First-principles data

## step HCOOH* → HCO* + OH* on the (211) surface of rhodium precovered with 1.7 (Cp) per nm², surface cell area 1.78 nm²
rev-vdW-DF2 results
remark: not checked against measurements; the search may have missed a lower arrangement of the layer
energy change of the surface reaction, each species adsorbed on its own: -0.53 eV